DFT results

Within HSE06 on r2SCAN+rVV10 geometries, a free-standing (011) film of 8 cation layers cut from polar orthorhombic (Pca21) HfO2 (polar axis c, with 1 × (O replaced by N on the positive face and O replaced by F on the negative face) per 37 Å² cell) (remark: not checked against measurements; the k-mesh can miss a band edge) is found to have an ionization potential (IP) on the positive-polarization side of 6.53 eV, an ionisation energy at the polarisation's negative face of 6.68 eV, an electron affinity of the positive polar surface of 1.47 eV, an E_vac − E_CBM at the negative polar face of 1.62 eV and a calculated energy gap (counting any surface states) of 5.05 eV.

Within r²SCAN, an H atom (neighbours Zn at 1.71 Å (which has 3 O), In at 1.80 Å (5 O); nearest O at 2.51 and 2.54 Å; H at 2.09 Å) at an O vacancy holding two H (charge 0; as two H on metals; the missing O was bonded to 3 In and 1 Zn; nearest metals In at 2.1 Å, Zn at 2.1 Å, In at 2.2 Å, In at 2.6 Å and Zn at 2.9 Å) in amorphous indium-zinc oxide (1:3 In:Zn) (remark: such values missed their lab check, which had only other elements; a learned potential made the glass) is found to have a C_Q(²H) of 0.070 MHz and a quadrupolar asymmetry of 0.24.